Calculations on a (111) slab of Nb [Fd-3m] (11.0 Å film) with r²SCAN+SOC yield a density of states within about 0.2 eV of the Fermi level of 0.751 states/eV per atom.
With DFT-PBEsol, we obtain for a (10-10) slab of Ca3Pt2In3 [P-62m] (12.7 Å film) (remark: doubtful) a density of states within about 0.2 eV of the Fermi level of 0.528 states/eV per atom.
With DFT-r2SCAN, we obtain for a (100)-oriented film of FeIr2Pt (about 8 Å thick, with Ru for the outermost Fe) (remark: doubtful) a density of states within about 0.2 eV of the Fermi level of 0.948 states/eV per atom, a spin polarisation near the Fermi level of -11.42 % and a largest spin moment on one atom of 3.197 μB.
With DFT-HSE06, we obtain for a (001) slab of Ti4CSb2 [I4/mmm] (7.0 Å film) a density of states within about 0.2 eV of the Fermi level of 0.640 states/eV per atom.
With HSE12s, we obtain for a (010) slab of NiAsS [Pca2_1] (11.2 Å film) a density of states within about 0.2 eV of the Fermi level of 0.404 states/eV per atom.
With DFT-PBEsol, we obtain for a (100) slab of Co3NiCu3 [I4mm] (6.2 Å film) a density of states within about 0.2 eV of the Fermi level of 0.981 states/eV per atom, a spin polarisation near the Fermi level of -61.38 % and a largest spin moment on one atom of 1.859 μB.
With DFT-PBEsol, we obtain for SrMg2Au4Al [R-3m] a density of states within about 0.2 eV of the Fermi level of 0.396 states/eV per atom.
Calculations on a (0001) film of Pt2Cu (about 13 Å thick, with Au for the outermost Pt) with DFT-HSE06 yield a density of states within about 0.2 eV of the Fermi level of 0.312 states/eV per atom.
With DFT-PBEsol, we obtain for a (11-20) slab of CaYSeS [R3m] (9.9 Å film) a density of states within about 0.2 eV of the Fermi level of 0.459 states/eV per atom.
Calculations on a (10-10) slab of Zn2Al3 [P-3m1] (9.7 Å film) with DFT (LDA) (remark: doubtful) yield a density of states within about 0.2 eV of the Fermi level of 0.369 states/eV per atom.
Calculations on a (110) slab of orthorhombic PdSn (9.9 Å film) with DFT-r2SCAN (remark: doubtful) yield a density of states within about 0.2 eV of the Fermi level of 0.327 states/eV per atom.
Calculations on a (11-20) slab of GdGa2 [P6/mmm] (4.2 Å film) with DFT-HSE06 yield a density of states within about 0.2 eV of the Fermi level of 0.671 states/eV per atom, a spin polarisation near the Fermi level of 6.66 % and a largest spin moment on one atom of 7.258 μB.